First-principles data

IrP2O5 (#1) | r2SCAN+rVV10 | formation energy from the elements -1.81 eV atom⁻¹
NaIn3 (Pnma), (001) surface | r2SCAN | surface energy per unit area 0.45 J m⁻²
ScTi3Mn8 (#160) | r2SCAN | formation energy from the elements -0.09 eV atom⁻¹
V3O4 (#214) | r2SCAN | highest magnetic moment on any atom 1.64 μB | J_s 0.00 T | energy change from FM to the most stable non-FM ordering -101 meV per magnetic atom
V4Pd5Cu (#83) | r2SCAN | highest magnetic moment on any atom 2.00 μB | J_s 0.00 T | magnitude of the spin polarization at the Fermi level 0.00 % | energy change from FM to the most stable non-FM ordering -118 meV per magnetic atom
In2GeTe4 (#143) | r2SCAN+rVV10 | volume 33.0 Å³ per atom
YAl3O6 (#26) | r2SCAN | volume 9.4 Å³ per atom
TiW2O6 (#136) | r2SCAN+U | highest magnetic moment on any atom 0.92 μB | J_s 0.00 T | energy change from FM to the most stable non-FM ordering -46 meV per magnetic atom
Zn11Fe2O14 (P2/m) | r2SCAN+U | highest magnetic moment on any atom 4.06 μB | J_s 0.00 T | energy change from FM to the most stable non-FM ordering -83 meV per magnetic atom
LiMnTaS3 (P3m1) | r2SCAN | volumetric mass density 5.52 g/cm^3 | E_compound − E_competing phases 75 meV per atom | cohesive energy per atom 4.87 eV atom⁻¹
W3Ge2 (#194) | r2SCAN | volume 15.7 Å³ per atom
Nb2Mn3Be (#194), (20-23) surface plane | r2SCAN | surface energy per unit area 2.48 J m⁻²
Cs2AgI (#225) | derived from r2SCAN and from the RPA on the volume (on r2SCAN's orbitals) | decrease in size with the random phase approximation 4.4 %
Hf2VMoSb2 (#115) | r2SCAN | net magnetization 0.00 μB per atom
Y2TiN2 (#62) | r2SCAN | volumetric mass density 5.36 g/cm^3 | E_compound − E_competing phases 85 meV per atom | cohesive energy per atom 6.03 eV atom⁻¹ | density of states at the Fermi energy 0.43 per eV per atom
PdIn2Se4 (#74) | r2SCAN+rVV10 | formation energy from the elements -0.54 eV atom⁻¹